First-principles data

formula	case	method	remark	result
CH₂C(C)OH* dissociation to CHC(C)OH* + H* at the (100) surface of iridium	-	rev-vdW-DF2	this method missed its lab check	activation barrier from the adsorbed reactant 0.52 eV
the reaction CF3C(O)2CC(CF3)O* → CC(CF3)O* + CF3C(O)O* on Rh(100)	-	r²SCAN+rVV10//rev-vdW-DF2	the same calculation in rev-vdW-DF2 missed its lab check	activation barrier from the adsorbed reactant 0.74 eV
reaction Ru(cymene)(chd)* → Ru(cyclo[CH2CHCHCHCHCH])(cymene)* + H* on Ru(0001) precovered with 5.0 O per nm²	1.59 nm² cell, chd: 1,3-cyclohexadiene, cymene: p-cymene	optB88-vdW//rev-vdW-DF2	the same calculation in rev-vdW-DF2 missed its lab check on clean surfaces' barriers	activation barrier from the adsorbed reactant 1.00 eV; energy of the transition state less that on the clean surface, both relative to the gas 0.32 eV
dissociation of adsorbed CH₃CH₂OH into adsorbed CH₃CH₂O and H on I-precovered Mo(110) (5.3 I atoms per nm²)	periodic surface cell of 1.12 square nanometres	optB88-vdW//rev-vdW-DF2	the same calculation in rev-vdW-DF2 missed its lab check on clean surfaces' barriers; the layer rearranges into a higher form than its reference, and a lower one may exist	activation barrier from the adsorbed reactant 0.53 eV; reverse activation barrier from the separately adsorbed products 1.54 eV; energy of the transition state less that on the clean surface, both relative to the gas 0.38 eV